{"formula": "Ca2NH", "sg": "Fd-3m, No. 227", "case": "neutral H(i), cell size N_atoms = 32", "xc": "PBEsol0", "remark": "doubtful: the k-mesh, or the interpolation on it, may be too coarse", "theoretical widest gap near the Fermi level [eV]": 2.443}
{"formula": "Co2GaSn3", "sg": "Fmm2, No. 42", "xc": "r2SCAN", "density [g/cm³]": 8.837, "mean distance to the nearest neighbour [Å]": 2.653, "lattice constant a [Å]": 5.299, "lattice constant b [Å]": 8.796, "lattice constant c [Å]": 8.768, "mean distance from Sn to its 15 nearest neighbours [Å]": 3.081}
{"formula": "In2B5N7", "sg": "Cm", "case": "Al substituting for B (site 4 of 5), 1 in 15", "xc": "PBE0-1/3", "theoretical widest gap near the Fermi level [eV]": 3.179, "theoretical gap between filled and empty levels [eV]": 3.179}
{"formula": "In3GaAl2Sb6", "sg": "P2, No. 3", "case": "neutral Vac(In) (site 2 of 2), pure-element reservoirs, 24-atom supercell", "xc": "LDA", "remark": "doubtful: it includes the strain energy of another functional's geometry", "formation energy [eV]": 2.58}
{"formula": "Na2BiInSe4", "sg": "P2/m, No. 10", "xc": "PBEsol", "theoretical widest gap near the Fermi level [eV]": 0.570, "theoretical gap between filled and empty levels [eV]": 0.570}
{"formula": "Zr8Rh", "sg": "I4/mmm, No. 139", "xc": "LDA", "density of states within about 0.4 eV of the Fermi level [states/eV per atom]": 1.453}
{"formula": "Nb5Al3", "case": "(101) film, about 11 Å thick, with Zr for the outermost Nb", "xc": "HSE06", "theoretical band gap [eV]": 0.00}
{"formula": "Cu3Au-type PdCu3", "xc": "rev-vdW-DF2", "density of states within about 0.4 eV of the Fermi level [states/eV per atom]": 0.400}
{"formula": "(110) Pt4Cu surface", "sg": "I4/m, No. 87", "case": "t_film = 12.9 Å", "xc": "MS-B86bl", "work function [eV]": 5.24}
{"formula": "(110) Au2GaSb surface", "sg": "I-42d, No. 122", "case": "t_film = 11.2 Å", "xc": "PET-OMat-S (machine-learned potential)", "remark": "doubtful: the cells may differ in a second way, such as a distortion that only some of them made, so their differences needn't come from the stated change", "surface energy [J/m²]": 0.29}
{"formula": "Ag3Au5Sn8", "sg": "C2/m", "xc": "rMS-RPBEl", "remark": "doubtful: it includes the strain energy of another functional's geometry", "energy of mixing from AuSn and AgSn in the P63/mmc structure [meV/atom]": -8.216}
{"formula": "TmSeO3Cl", "sg": "Pnma", "xc": "PET-OMat-S (machine-learned potential)", "volume [Å³ per atom]": 18.5}
{"formula": "Ti3Ru8Al5", "sg": "I4mm", "case": "Ge substituting for Al (site 1 of 5), 1 in 10", "xc": "PBEsol", "substitution energy [eV]": 0.05}
{"formula": "Ru2CuAl3", "sg": "Cmmm, No. 65", "xc": "HSE06", "density of states within about 0.2 eV of the Fermi level [states/eV per atom]": 0.231}
{"formula": "(100) Ba2MgF6 surface", "sg": "I4/mmm, No. 139", "case": "t_film = 8.0 Å", "xc": "HSE12s+SOC", "theoretical smallest direct gap [eV]": 8.118}
{"formula": "CoNiCu4", "sg": "Cm", "case": "(010) surface, 4.9 Å film", "xc": "r2SCAN", "density of states within about 0.2 eV of the Fermi level [states/eV per atom]": 0.530, "spin polarisation near the Fermi level [%]": -37.42, "largest spin moment on one atom [μB]": 2.087}
{"formula": "Na2Li2HfO4", "sg": "C2/m, No. 12", "xc": "PBEsol", "volume [Å³ per atom]": 11.9}
{"formula": "PtNiSi2", "sg": "P21/m, No. 11", "xc": "LAK", "remark": "doubtful: it includes the strain energy of another functional's geometry", "formation energy [eV per atom]": -0.47}
{"formula": "TiNbMo4", "sg": "Cmmm", "case": "(010) surface, 14.3 Å film", "xc": "PBEsol", "work function [eV]": 4.04}
{"formula": "Cs2LiMnH6", "sg": "P-3, No. 147", "case": "neutral He(i), cell size N_atoms = 30", "xc": "HSE06", "remark": "doubtful", "theoretical widest gap near the Fermi level [eV]": 2.902}
{"formula": "MgBeSnPbP4", "sg": "I-4, No. 82", "xc": "r2SCAN", "hole mass (harmonic mean over directions) [m_e]": 0.238, "shear modulus (Hill average) [GPa]": 36.22, "Young's modulus (Hill average) [GPa]": 91.88, "elastic constant C11 [GPa]": 94.70, "elastic constant C12 [GPa]": 51.18, "elastic constant C13 [GPa]": 49.08}
{"formula": "(11-20) Ba4SSe3 surface", "sg": "R-3m, No. 166", "case": "t_film = 4.6 Å", "xc": "r2SCAN", "electron affinity [eV]": 1.35}
{"formula": "SrBiO2Cl", "sg": "P21/m, No. 11", "case": "neutral Cl(i), cell size N_atoms = 30", "xc": "r²SCAN+D3(BJ)", "net spin moment of the cell [μB]": 1, "largest spin moment on one atom [μB]": 0.162}
{"formula": "Sr2Cu4ZnSi3", "sg": "P-4m2, No. 115", "case": "neutral Cu(i), cell size N_atoms = 30", "xc": "r2SCAN", "largest shift of a host atom [Å]": 2.280}
{"formula": "In3Te2", "sg": "R-3m, No. 166", "xc": "HSE06", "theoretical band gap [eV]": 0.00}
{"formula": "(100) SrCa2Zn2 surface", "sg": "I4/mmm, No. 139", "case": "t_film = 9.8 Å", "xc": "PBEsol", "surface energy [J/m²]": 0.52}
{"formula": "Y2Sc3AlN6", "sg": "C2", "case": "neutral Y vacancy (site 1 of 2), 48-atom cell", "xc": "HISS", "remark": "doubtful: the moment doesn't fit the electron count, so bands are partly filled on this k-mesh", "theoretical widest gap near the Fermi level [eV]": 0.849, "theoretical gap between filled and empty levels [eV]": 0.000, "net spin moment of the cell [μB]": 2.249, "largest spin moment on one atom [μB]": 0.711}
{"formula": "NiHgF6", "sg": "R-3", "case": "neutral Li interstitial, 32-atom cell", "xc": "r²SCAN-L", "net spin moment of the cell [μB]": 1, "largest spin moment on one atom [μB]": 0.294}
{"formula": "FeCo3Ge", "sg": "Cmcm, No. 63", "xc": "r2SCAN", "density of states within about 0.2 eV of the Fermi level [states/eV per atom]": 0.531, "spin polarisation near the Fermi level [%]": -37.08, "largest spin moment on one atom [μB]": 3.044}
{"formula": "Ag4Cu", "sg": "C2/c, No. 15", "xc": "r²SCAN+rVV10", "theoretical band gap [eV]": 0.00}
{"formula": "Ti10CuSb5", "sg": "C2, No. 5", "case": "neutral Vac(Sb) (next to 10 Ti), cell size N_atoms = 32", "xc": "HSE06", "density of states within about 0.4 eV of the Fermi level [states/eV per atom]": 0.578}
{"formula": "(110) Ta3W4Mo surface", "sg": "P4/mmm, No. 123", "case": "t_film = 11.3 Å", "xc": "r2SCAN", "mean distance to the nearest neighbour [Å]": 2.724, "distance between the film's outermost nuclei [Å]": 9.053, "shortest distance between two atoms [Å]": 2.655}